When AuAlO3 (#15) is calculated with WC, the hole effective mass (harmonic mean over directions) is 1.728 m_e.

When CdZn2S3 (#44) (+1% equibiaxial strain in (100)) is calculated with GGA-PBE, the wavenumber of the lowest-lying optical phonon at the Brillouin zone centre (negative if imaginary) is 62.59 cm-1, the ⟨ε∞⟩ is 6.079 and the long-wavelength index of refraction (isotropic average) is 2.466.

We ran GGA-PBEsol on K2NaBiF6 (P4/mmm) and found that its lattice constant a is 4.492 Å, its length of lattice vector c is 9.274 Å, its volumetric mass density is 3.763 g/cm^3, its avg. NN distance rNN is 2.332 Å, its shortest bond length from Na to its first coordination sphere is 2.246 Å and its maximum distance from Na to its first-shell neighbors is 2.426 Å.

We ran GGA-PBEsol on AlCu2InO4 (#164) (-1.6% equibiaxial strain in (0001)) and found that its strain component in the direction normal to (0001) is 0.794 %.

When Lu5Fe15C4 (#123) is calculated with GGA-PBE, the E_form is -0.1 eV/atom.

When GeSi5 (#156) is calculated with r²SCAN, the elastic constant C33 is 199.3 GPa, the elastic constant C44 is 60.91 GPa, the isotropic Poisson ratio (VRH) is 0.209, the Vickers hardness HV from an empirical formula is 10.13 GPa, the longitudinal sound velocity vl (polycrystalline) is 7.968 km/s and the transverse acoustic velocity vT in polycrystalline form is 4.834 km/s.

When BaSnP2O8 (C2/m) (-4.5% uniaxial strain along [010]) is calculated with GGA-PBE, the maximum distance from Sn to its first-shell neighbors is 2.060 Å and the mean transverse normal strain is 1.874 %.

When Na2CuGe2O6 (#14) is calculated with GGA-PBE, the volumetric mass density is 3.551 g/cm^3, the avg. NN distance rNN is 1.871 Å, the lattice constant a is 5.949 Å, the lattice parameter b is 10.13 Å, the length of lattice vector c is 5.676 Å and the β angle of the conventional unit cell is 106.4 deg.

When RbBr (F-43m) is calculated with GGA-PBEsol, the E_form is -1.7 eV/atom. Experimentally, RbBr (Fm-3m) has a formation enthalpy of -389.2 kJ/mol, or -2.017 eV/atom (298 K).

When a sheet of germanium monosulfide is calculated with MACE-MPA-0 (machine-learned potential) (remark: without LO-TO splitting), the highest-frequency Γ mode without LO–TO splitting is 303 cm-1.

When TiWCO (#160) is calculated with r²SCAN, the E_form is -1.2 eV/atom.

When diplatinum silicide (#194) is calculated with r²SCAN, the volumetric mass density is 15.41 g/cm^3, the avg. NN distance rNN is 2.492 Å, the lattice constant a is 4.028 Å, the length of lattice vector c is 6.414 Å and the mean radius of the first coordination shell around the platinum site is 2.826 Å. As measured, Pt2Si (α, ZrH2 type, I4/mmm) has a density of 15.196 g/cm³ (at 34 at.% Si, X-ray density).